- amorphous SiO₂ surface bearing 4.1 OH groups per nm², reaction O-H* + MoCl5 → O-MoCl4* + HCl at a full inhibitor layer of CF3COOH (bound by CF3COOH + OH* → C2O2F3* + H2O; 3.4 per nm²), 1.45 nm² slab cell, gas phase at 10 Pa: transition-state theory on optB88-vdW//r2SCAN+rVV10 (remark: not checked against measurements; a higher saddle may lie on the way; one patch of a glass that a learned potential made; the slab has a lower form; with estimated vibrations) log10 of the net rate per site in s⁻¹, ignoring competing reactions (250 °C) -16.7, log10 of the net rate per site in s⁻¹, ignoring competing reactions (400 °C) -13.1, log10 of the net rate per site in s⁻¹, ignoring competing reactions (550 °C) -10.8